DFT results

| formula | system | theory | remark | shortest H–Mo distance between the molecule and the surface (H in the molecule, Mo in the surface) [Å] | maximum H–H bond elongation in the adsorbed molecule relative to the free molecule [%] | net Bader charge on the adsorbed molecule [e] |
|---|---|---|---|---|---|---|
| Mo(110), with half a layer of O in threefold hollows (2×1) | H2 adsorbed, 1.12 nm² cell | r2SCAN+rVV10 | - | 1.92 | 14 | -0.11 |
| amorphous Si3N4 with 4.3 NH2 and 4.3 NH per nm², carrying the product of Mo(C6H6)2 → Mo(C6H6)* + C6H6 | H2 adsorbed, 1.16 nm² cell | r2SCAN+rVV10 | includes a rearrangement of the surface; one patch of a glass that a learned potential made; the adsorbed molecule has a nearly broken bond; the precursor's own reaction is doubtful; the slab has a lower form | 1.81 | 24 | -0.26 |